Simulation summary

ordered Zn$_{0.5}$Cd$_{0.5}$Se (Pmn2$_1$, orthorhombic) / PBEsol / strong-absorption onset (α = 10 μm⁻¹): 2.469 eV / RI at 193 nm: 2.075 / extinction coefficient at 193 nm: 2.086
Ba$_2$N$_6$BrCl (Pm, monoclinic) / r2SCAN / strong-absorption onset (α = 10 μm⁻¹): 4.881 eV / reflectance at 589 nm: 10.97 % / RI at 589 nm: 1.991 / extinction coefficient at 589 nm: 0.000 / RI at 193 nm: 1.131 / extinction coefficient at 193 nm: 0.898
K$_2$Ag$_2$TiS$_4$ (P1, triclinic) / HSE06 / strong-absorption onset (α = 10 μm⁻¹): 2.847 eV / reflectance at 589 nm: 17.69 % / RI at 589 nm: 2.447 / extinction coefficient at 589 nm: 0.098 / RI at 193 nm: 1.987 / extinction coefficient at 193 nm: 1.184
BaTiAs$_2$O$_8$ (P$\bar{3}$, trigonal) / HSE12s / strong-absorption onset (α = 10 μm⁻¹): 5.315 eV / reflectance at 589 nm: 9.049 % / RI at 589 nm: 1.861 / extinction coefficient at 589 nm: 0.000 / RI at 193 nm: 1.814 / extinction coefficient at 193 nm: 0.570
Th2Tl2Au2SeS5 (Amm2) / r2SCAN / strong-absorption onset (α = 10 μm⁻¹): 2.492 eV / reflectance at 589 nm: 30.00 % / RI at 589 nm: 3.422 / extinction coefficient at 589 nm: 0.025 / RI at 193 nm: 1.846 / extinction coefficient at 193 nm: 1.599
SrIn$_2$O$_4$ (P2$_1$/m, monoclinic) / DSH / strong-absorption onset (α = 10 μm⁻¹): 5.633 eV / reflectance at 589 nm: 8.302 % / RI at 589 nm: 1.810 / extinction coefficient at 589 nm: 0.000 / RI at 193 nm: 2.121 / extinction coefficient at 193 nm: 0.324
AgNCO (P2$_1$/m, monoclinic) / HSE06+D3(BJ) / strong-absorption onset (α = 10 μm⁻¹): 4.154 eV / reflectance at 589 nm: 12.92 % / RI at 589 nm: 2.122 / extinction coefficient at 589 nm: 0.000 / RI at 193 nm: 1.852 / extinction coefficient at 193 nm: 1.869
Sb$_4$SiS$_8$ (F$\bar{4}$3m, cubic) / HSE06 / strong-absorption onset (α = 10 μm⁻¹): 2.588 eV / reflectance at 589 nm: 29.93 % / RI at 589 nm: 3.416 / extinction coefficient at 589 nm: 0.015 / RI at 193 nm: 1.891 / extinction coefficient at 193 nm: 2.117